First-principles data

rhombohedral Ta2Mo5 (R-3m, rhombohedral), (10-11) slab, 3.8 Å film
functional: r2SCAN meta-GGA
E_surf: 3.22 J/m²

rhombohedral BaMg2Ag2Ga2 (R-3m, rhombohedral), (10-11) slab, 11.6 Å film
functional: HISS
remark: doubtful
density of states within about 0.2 eV of the Fermi energy: 0.328 states/eV per atom

HgS (Pmmn), (100) surface, 8.4 Å film
functional: PET-OMat-S (machine-learned potential)
E_surf: 0.14 J/m²

tetragonal CaRuO4 (I4_1, tetragonal), neutral calcium interstitial (Ca(i)), 24-atom cell
functional: GGA-PBEsol
calculated electronic gap between occupied and empty levels: 0.000 eV

monoclinic Ga3AlB4N8 (Pm, monoclinic)
functional: PET-OMat-S+D3(BJ) (machine-learned potential)
E_form: -0.63 eV atom⁻¹

rhombohedral Pd2NiGe4 (R-3m, rhombohedral), (11-20) slab, 3.9 Å film
functional: r2SCAN meta-GGA
calculated E_gap: 0.00 eV

wurtzite Si0.5Ge0.5
functional: GGA-PBEsol
second-order elastic constant C44: 44.40 GPa
ν (Hill average): 0.221
polycrystalline longitudinal sound velocity: 6.333 km/s
speed of sound (shear waves, polycrystal): 3.790 km/s
ΘD (elastic): 449.6 K

hexagonal Hf3Rh2Al3 (P-62m, hexagonal), neutral interstitial hydrogen atom (H(i)), 24-atom cell
functional: optB86b-vdW
density of states within about 0.4 eV of the Fermi energy: 0.451 states/eV per atom

cubic Zr3TiO (Pm-3m, cubic)
functional: DFT-LDA
density of states within about 0.4 eV of the Fermi energy: 0.938 states/eV per atom

triclinic Sn3Si5C6Ge2 (P1, triclinic), lead-for-silicon substitution (Pb(Si)) (site 5 of 5), 1 in 10
functional: GGA-PBEsol
remark: doubtful: the cells may differ in a second way, such as a distortion that only some of them made, so their differences needn't come from the stated change
substitution energy E_sub: 1.44 eV

trigonal PbZnSeTe (P3m1, trigonal), two-dimensional crystal, 1 layer
functional: r²SCAN+D3(BJ)
harmonic mean of the directional hole effective masses: 0.195 m₀

tetragonal Ta3W (P4/mmm, tetragonal), neutral interstitial nitrogen atom (N(i)), 32-atom cell
functional: r2SCAN meta-GGA
largest displacement of a host atom: 0.336 Å

orthorhombic Sc3Hf2ZrIr6 (Cmmm, orthorhombic)
functional: DFT-LDA
density of states within about 0.4 eV of the Fermi energy: 0.585 states/eV per atom

monoclinic PtCoNi2Ge4 (Pm, monoclinic)
functional: GGA-PBEsol
calculated E_gap: 0.00 eV

rock-salt indium(III) arsenide, (110) slab, 16.0 Å film
functional: HSE06 hybrid DFT
density of states within about 0.2 eV of the Fermi energy: 0.454 states/eV per atom

La2PdAu3Ge4 (C222), Cu substituting for Au (4-fold site), 1 in 9
functional: HSE06 hybrid DFT
density of states within about 0.4 eV of the Fermi energy: 0.333 states/eV per atom

ZrTi2Sn2Se10, Ga substituting for Sn in a sheet, 1 in 6
functional: r2SCAN meta-GGA
work function φ: 6.02 eV

tetragonal Pd4Ag5 (I4/mmm, tetragonal), magnesium-for-silver substitution (Mg(Ag)) (next to 6 Ag and 6 Pd), 1 in 15
functional: r2SCAN meta-GGA
a-axis lattice constant: 8.509 Å
lattice parameter c: 4.007 Å
mean distance between the dopant and its 12 nearest neighbours: 2.830 Å
volume change per atom: -0.134 %

chalcopyrite In0.5Ga0.5Sb
functional: HSE06 hybrid DFT
volume: 31.8 Å^3/atom

tetragonal NbMoO4 (I-4m2, tetragonal), neutral niobium-on-molybdenum antisite defect (Nb(Mo)), 30-atom cell, from the pure elements
functional: SOGGA11
remark: doubtful: it includes the strain energy of another functional's geometry
formation enthalpy: -2.48 eV

CaPb2Br6 (C2/m), sheet, 2 layers
functional: DFT-LDA
harmonic mean of the directional hole effective masses: 1.944 m₀

monoclinic Sr3Ag2In9 (C2/m, monoclinic), neutral interstitial hydrogen atom (H(i)), 28-atom cell, from the pure elements
functional: PET-OMAD-S (machine-learned potential)
formation enthalpy: 0.21 eV

NiAs-type SnCu (P63/mmc), Ag substituting for Cu, 1 in 16
functional: r2SCAN meta-GGA
substitution energy E_sub: 0.35 eV

cubic TiIrCuAl (F-43m, cubic), (110) slab, 4.3 Å film
functional: r2SCAN meta-GGA
average nearest-neighbor distance ⟨dNN⟩: 2.500 Å
geometric slab thickness excluding atomic radii: 2.293 Å
shortest interatomic distance: 2.470 Å